{"compound": "InGaZnO4 in the amorphous state", "system": "In atom (bonded to 5 O at 2.00 to 2.38 Å), undefected host, quenched structure no. 3", "method": "r2SCAN meta-GGA", "remark": "such values missed their lab check, which had only other elements; a learned potential made the glass", "¹¹⁵In NMR quadrupolar coupling parameter C_Q [MHz]": 224, "asymmetry parameter η of the electric field gradient tensor": 0.55}
{"compound": "bare monoclinic HfO2(-111)", "system": "etch step *Hf + *OH + HCl(g) → *Hf-Cl + H2O(g) (HCl turning OH into H2O; once the site has reacted with 1 HCl), 1.31 nm² cell", "method": "RPBE//r²SCAN+rVV10", "remark": "not checked against measurements", "pre-reaction adsorption energy, negative for a bound state [eV]": 0.02, "energy of reaction from the isolated reactants to the adsorbed products, without desorption [eV]": -0.18}
{"compound": "electron-induced heterolytic cleavage of gas-phase InS into the In cation and the S anion", "method": "B2GP-PLYP-D3(BJ)//ωB97X-D3(BJ)", "remark": "not checked against measurements", "0 K thermochemical threshold energy [eV]": 6.77}
{"compound": "a shorted capacitor of wurtzite Al0.67Sc0.33N (0001) between Mo(110) electrodes", "system": "8 cation planes thick, ordered alloy with zigzag chains of the rarer cation, bcc Mo strained to fit the film, abrupt single-domain model, with 1 N added for each outermost cation at its top interface", "method": "r²SCAN+rVV10", "remark": "not checked against measurements; an electrode reconstructed; such voltages were far off in lab checks, mostly with the wrong sign", "Vbi at D = 0 (top electron barrier minus bottom) [V]": 0.87}
{"compound": "O vacancy decorated with NH near the interface of amorphous Al2O3 on amorphous InGa3Zn2O8", "system": "0.3 Å deep in a-InGa3Zn2O8, measured from interface 1", "method": "HSE06 hybrid DFT", "remark": "one site in one model; the passivant doesn't stay bonded at the defect; not checked against measurements", "energy released on binding a free NH radical (positive if bound), charge +1 throughout [eV]": 3.31}
{"compound": "Si(100)-(2×1) with 0.5 ML OH and 0.5 ML H (one of each on every dimer, OH all on one side of the row)", "system": "band of the antisymmetric C-H stretch of CH2 bonded to C and N (the lower in wavenumber of 2 such; one mode per cell) at the reacting site after the step O-H* + Hf(NEtMe)4 → O-Hf(NEtMe)3* + HNEtMe, supercell cross-section 1.2 nm²", "method": "r²SCAN+rVV10", "remark": "the product may have lower forms", "average length of the stretching bonds [Å]": 1.104, "bond-parallel Cartesian force constant k∥ between the two bonded atoms [eV/Å²]": 26.6}
{"compound": "N substituting for O in a TaC(001)/monoclinic HfO2(001)/TaC(001) stack", "system": "2.1 Å from the outermost electrode layer at interface 1, site with 2 Hf + 1 Ta nearest neighbours, areal density 7.5×10¹³ cm⁻²", "method": "r2SCAN meta-GGA", "remark": "one site in one model", "number of electrons transferred from the defect to the electrode (Bader)": -0.26, "nearest-neighbour distance of the N atom (N–Hf) [Å]": 1.92, "Bader charge on N [e]": -1.60}
{"compound": "bare α-Al2O3(0001)", "system": "Cl atom (bonded to Ta; Cl-Ta 2.36 Å) of intact adsorbed TaCl5, coverage 0.73 per nm²", "method": "r²SCAN on r²SCAN+rVV10 geometries", "ground-state QTAIM charge of Cl [e]": -0.50, "Q_Bader of Cl (final state, incl. core-hole charge) [e]": 0.07, "extra electrons in the adsorbate's Bader volumes with the core hole relative to the ground state (overestimate of charge transfer)": 0.22}